Calculated properties

## interface of SiSn (Sn fraction 0.09375) with SiGe (Ge fraction 0.59375) on a (001) Si<sub>0.5</sub>Ge<sub>0.5</sub> substrate
HSE06 + SOC results
remark: the electron barrier from the first layer into the second missed its lab check
electron barrier from the first layer into the second: 0.265 eV

## interface of ZnS<sub>0.1875</sub>Se<sub>0.3125</sub>Te<sub>0.5</sub> with Al<sub>0.375</sub>Ga<sub>0.625</sub>As<sub>0.375</sub>Sb<sub>0.625</sub> on a (110) InAs<sub>0.3125</sub>P<sub>0.6875</sub> substrate
HSE06 + SOC results
remark: this method failed a lab check: barrier for electrons
electron barrier from the first layer into the second: 0.184 eV

## interface of InAlP (In fraction 0.4375) with AlAs on a (001) In<sub>0.4375</sub>Al<sub>0.5625</sub>P substrate
HSE06 + SOC results
electron barrier from the first layer into the second: -0.030 eV
theoretical first layer's gap: 2.239 eV

## interface of InAs<sub>0.5</sub>P<sub>0.3125</sub>Sb<sub>0.1875</sub> with In<sub>0.1875</sub>Ga<sub>0.8125</sub>P<sub>0.25</sub>Sb<sub>0.75</sub> on a (001) InAs substrate
HSE06 + SOC results
electron barrier from the first layer into the second: 0.523 eV
theoretical second layer's gap: 0.505 eV

## In0.3125Al0.4375Ga0.25N/GaN on GaN(10−10)
HSE06 + SOC results
electron barrier from the first layer into the second: 0.405 eV

## interface of GaPSb (Sb fraction 0.4375) with CdMgS (Cd fraction 0.125) on a (110) GaAs substrate
HSE06 + SOC results
remark: this method failed a lab check: barrier for electrons
electron barrier from the first layer into the second: 0.036 eV

## interface of InGaSb (In fraction 0.25) with InAsSb (Sb fraction 0.6875) on a (001) In<sub>0.3125</sub>Al<sub>0.6875</sub>Sb substrate
HSE06 + SOC results
remark: a layer has next to no gap
electron barrier from the first layer into the second: -0.271 eV
theoretical second layer's gap: -0.002 eV

## interface of GaN with InAlN (In fraction 0.375) on a (0001) ZnO substrate
HSE06 + SOC results
remark: the electron barrier from the first layer into the second missed its lab check
electron barrier from the first layer into the second: -0.333 eV

## interface of Al<sub>0.1875</sub>Ga<sub>0.8125</sub>As<sub>0.375</sub>Sb<sub>0.625</sub> with In<sub>0.625</sub>Al<sub>0.375</sub>As<sub>0.875</sub>Sb<sub>0.125</sub> on a (110) InP substrate
HSE06 + SOC results
electron barrier from the first layer into the second: -0.392 eV
theoretical first layer's gap: 0.955 eV

## interface of Al<sub>0.125</sub>Ga<sub>0.875</sub>P<sub>0.6875</sub>Sb<sub>0.3125</sub> with Ge on a (110) Ge substrate
HSE06 + SOC results
remark: this method failed a lab check: barrier for electrons
electron barrier from the first layer into the second: -0.336 eV

## Al0.5Ga0.5N/In0.25Al0.6875Ga0.0625N on GaN(0001)
HSE06 + SOC results
remark: the electron barrier from the first layer into the second missed its lab check
electron barrier from the first layer into the second: -0.630 eV

## interface of InAsSb (Sb fraction 0.3125) with InAlAs (In fraction 0.9375) on a (001) GaSb substrate
HSE06 + SOC results
electron barrier from the first layer into the second: -0.075 eV
theoretical first layer's gap: 0.097 eV

## interface of InPSb (Sb fraction 0.625) with InGaSb (In fraction 0.5625) on a (001) InAs<sub>0.375</sub>Sb<sub>0.625</sub> substrate
HSE06 + SOC results
electron barrier from the first layer into the second: 0.129 eV
theoretical first layer's gap: 0.193 eV

## interface of InAlP (In fraction 0.5625) with Ge on a (110) Ge substrate
HSE06 + SOC results
remark: this method failed a lab check: barrier for electrons
electron barrier from the first layer into the second: -0.199 eV

## In0.4375Al0.5625P/Al0.75Ga0.25As on Al0.75Ga0.25As(110)
HSE06 + SOC results
electron barrier from the first layer into the second: 0.113 eV

## interface of InAlN (In fraction 0.25) with InGaN (In fraction 0.125) on a (0001) ZnO substrate
HSE06 + SOC results
remark: the electron barrier from the first layer into the second missed its lab check
electron barrier from the first layer into the second: -0.395 eV

## interface of GaAs with AlAs<sub>0.0625</sub>P<sub>0.75</sub>Sb<sub>0.1875</sub> on a (001) GaAs substrate
HSE06 + SOC results
remark: the electron barrier from the first layer into the second and hole barrier from the first layer into the second missed their lab checks
electron barrier from the first layer into the second: -0.128 eV

## GaP0.5Sb0.5/AlP0.8125Sb0.1875 on AlP0.8125Sb0.1875(110)
HSE06 + SOC results
remark: the electron barrier from the first layer into the second and hole barrier from the first layer into the second missed their lab checks
electron barrier from the first layer into the second: -0.160 eV

## interface of In<sub>0.3125</sub>Al<sub>0.6875</sub>P<sub>0.5625</sub>Sb<sub>0.4375</sub> with In<sub>0.5</sub>Al<sub>0.4375</sub>Ga<sub>0.0625</sub>As on a (001) InP substrate
HSE06 + SOC results
remark: the electron barrier from the first layer into the second and hole barrier from the first layer into the second missed their lab checks
electron barrier from the first layer into the second: -0.479 eV

## interface of InAlP (In fraction 0.4375) with AlAsP (P fraction 0.375) on a (001) GaAs substrate
HSE06 + SOC results
electron barrier from the first layer into the second: -0.189 eV

## AlAs0.0625P0.4375Sb0.5/InP on InP(001)
HSE06 + SOC results
remark: the electron barrier from the first layer into the second and hole barrier from the first layer into the second missed their lab checks
electron barrier from the first layer into the second: -0.445 eV

## interface of GaPSb (Sb fraction 0.6875) with InAlAs (In fraction 0.4375) on a (001) InP substrate
HSE06 + SOC results
electron barrier from the first layer into the second: -0.174 eV
theoretical first layer's gap: 0.926 eV

## interface of AlAs with AlPSb (Sb fraction 0.25) on a (001) GaAs substrate
HSE06 + SOC results
remark: the electron barrier from the first layer into the second and hole barrier from the first layer into the second missed their lab checks
electron barrier from the first layer into the second: -0.192 eV

## interface of GaSb with In<sub>0.0625</sub>Al<sub>0.9375</sub>P<sub>0.125</sub>Sb<sub>0.875</sub> on a (001) GaSb substrate
HSE06 + SOC results
remark: the electron barrier from the first layer into the second and hole barrier from the first layer into the second missed their lab checks
electron barrier from the first layer into the second: 0.379 eV